DFT results

DFT-PBEsol run on Cd₄Te₅Zn (Imm2, No. 44), (100) surface plane, thickness t = 4.6 Å (remark: doubtful: it includes the strain energy of another functional's geometry) finished: γ_surf = 0.3 J/m^2
EAM (force field) run on NiFe (P-6m2), (11-20) surface, 3.7 Å film finished: γ_surf = 1.8 J/m^2
SevenNet-l3i5 (machine-learned potential) run on NiSi (Pmmn), (010) surface, 8.2 Å film (remark: doubtful) finished: γ_surf = 1.6 J/m^2
PBE+D3(BJ) run on SrCa2F6 (Immm), (110) surface, 9.8 Å film (remark: doubtful: it includes the strain energy of another functional's geometry) finished: γ_surf = 0.5 J/m^2
DFT-PBEsol run on AlN (F-43m), (110) surface, 13.9 Å film finished: γ_surf = 2.4 J/m^2
SevenNet-0 (machine-learned potential) run on Al5PAs4 (I-4), (100) surface, 4.5 Å film finished: γ_surf = 0.7 J/m^2
MACE-MPA-0+D3(BJ) (machine-learned potential) run on ZnTe (F-43m), (110) surface, 8.7 Å film finished: γ_surf = 0.4 J/m^2; vs expt.: surface energy 0.56 J/m² ((110) face, fracture energy, fracture experiments)
DFT (r2SCAN) run on GeNi₂Si (Pmm2, No. 25), (110) surface plane, thickness t = 6.9 Å (remark: doubtful: it includes the strain energy of another functional's geometry) finished: γ_surf = 0.9 J/m^2
DFT (LDA) run on CaGa2 (P63/mmc), (10-10) surface, 15.7 Å film (remark: doubtful: it includes the strain energy of another functional's geometry) finished: γ_surf = 1.6 J/m^2
DFT-PBE run on orthorhombic lanthanum orthotantalate, (010) surface plane, thickness t = 7.5 Å finished: γ_surf = 0.6 J/m^2
WC run on Mo₂Ta (Cmcm, No. 63), (001) surface plane, thickness t = 6.7 Å (remark: doubtful: it includes the strain energy of another functional's geometry) finished: γ_surf = 3.3 J/m^2
DFT-PBE run on Ge₂Pt₃SiTi₃ (P3m1, No. 156), (112̄0) surface plane, thickness t = 4.2 Å finished: γ_surf = 1.8 J/m^2